[DFT-r2SCAN] BaSr2RhO5 (Immm), (100) surface, d_slab = 3.8 Å: max. atomic spin moment m_s = 0.577 μB
[DFT-r2SCAN] Mg2HfO4 (Fd-3m), point defect N_O, with 12.5% nitrogen (remark: doubtful): max. atomic spin moment m_s = 0.555 μB
[DFT-r2SCAN] 4Hb-tantalum diselenide, point defect Ni_Ta (site 2 of 2), on 1 of 12 sublattice sites: max. atomic spin moment m_s = 1.070 μB
[N12] Gd3InO6 (R-3): max. atomic spin moment m_s = 6.742 μB
[DFT-r2SCAN] KCr3O8 (P-1): max. atomic spin moment m_s = 2.382 μB
[DFT-HSE06] TaCr3S8 (R-3m): max. atomic spin moment m_s = 2.884 μB
[DFT-r2SCAN] KCrSeTe (R3m), (11-20) surface, 7.9 Å film: max. atomic spin moment m_s = 3.304 μB
[SOGGA] Sr2Mn2OSe2F2 (I4/mmm): max. atomic spin moment m_s = 4.152 μB
[DFT-r2SCAN] Cu2MnSiS4 (I-42m), (100) surface, d_slab = 5.3 Å: max. atomic spin moment m_s = 4.138 μB
[DFT-PBEsol] Cs2VF4 (I4/mmm), (100) surface, d_slab = 6.3 Å (remark: not the ground state): max. atomic spin moment m_s = 2.330 μB
[LDA+U] Rb2CuF5 (P4/mmm): max. atomic spin moment m_s = 1.024 μB
[HSEsol] NbFe2Te3 (P21/m): max. atomic spin moment m_s = 3.134 μB
[DFT-r2SCAN] Ga3NP2 (I-4m2), neutral point defect Ga_i, supercell size: 30 atoms: max. atomic spin moment m_s = 0.126 μB
[DFT-HSE06] FePt4Zn (P4/mmm), (101) surface, d_slab = 10.6 Å (remark: doubtful: the cells may be in different spin or electronic states, so their differences needn't come from the stated change): max. atomic spin moment m_s = 3.716 μB
[BEEF-vdW] Sc3RuCo2Sn3 (P-62m) (remark: doubtful): max. atomic spin moment m_s = 0.420 μB
[DFT-PBEsol] double perovskite Sr2CeIrO6, neutral point defect Sr_Ir, supercell size: 40 atoms (remark: doubtful: differences from other cells or methods may come from unequal k-meshes, smearings or other settings): max. atomic spin moment m_s = 0.676 μB